DFT results

YPtSi3 (Cmmm)
functional: r²SCAN
theoretical density: 6.80 g cm⁻³
energy above the convex hull of competing phases: 39 meV per atom
E_coh: 5.56 eV per atom
DOS(E_F): 0.24 per eV per atom

monoclinic MnReSm2B4 (P21/m)
functional: r²SCAN
G-modulus: 103 GPa
tensile modulus: 250 GPa

wurtzite manganous oxide
functional: r²SCAN+U
theoretical density: 4.43 g cm⁻³
energy above the convex hull of competing phases: -59 meV per atom
lab value: MnO (manganosite, Fm-3m): density = 5.364 g/cm³

Na4Ca4Al7F33 (I4/mmm)
functional: r²SCAN
computed E_g (direct): 7.63 eV

MgTa2S4 (Pnnm)
functional: r²SCAN, under hydrostatic pressure
bulk modulus K under hydrostatic loading: 97 GPa

orthorhombic BeSrAs2 (Imm2)
functional: r²SCAN
computed VBM–CBM gap: 0.21 eV

thiospinel V2CuS4
functional: PBE
formation enthalpy: -0.78 eV per atom

Si4As2S11 (Cm)
functional: r²SCAN
net magnetic moment μ: 0.00 Bohr magnetons per atom

monoclinic MnAgO2 (C2/m)
functional: r²SCAN+U+rVV10
net magnetic moment μ: 0.00 Bohr magnetons per atom

orthorhombic BTON (Pmc21)
functional: r²SCAN
net magnetic moment μ: 0.00 Bohr magnetons per atom

tetragonal ZnLi2S2 (P-4m2)
functional: r²SCAN+rVV10
average volume per atom: 17.9 Å³/atom

orthorhombic dimanganese boride (Pnma)
functional: r²SCAN
net magnetic moment μ: 0.00 Bohr magnetons per atom

monoclinic Zn2Ba3As4 (C2/m)
functional: HSE06
computed VBM–CBM gap: 0.00 eV

rhombohedral CeNaCs2F6 (R-3m)
functional: r²SCAN+U
remark: the magnetic order is undecided
net magnetic moment μ: 0.10 Bohr magnetons per atom

tetragonal In2BaTe4 (I422)
functional: r²SCAN with spin-orbit coupling
r²SCAN spin-splitting energy ΔE at the VBM: 1 meV
r2SCAN-calculated Rashba SOC parameter α of the VB edge: 0.08 eV Å
r2SCAN share of the spin texture along one axis near the VBM: 35 %
overall single-axis fraction of the VBM spin texture (r2SCAN): 35 %
spin splitting at the bottom of the conduction band with the r2SCAN meta-GGA: 0.000 meV

tetragonal Be2Co2Th (I4/mmm)
functional: r²SCAN
net magnetic moment μ: 0.00 Bohr magnetons per atom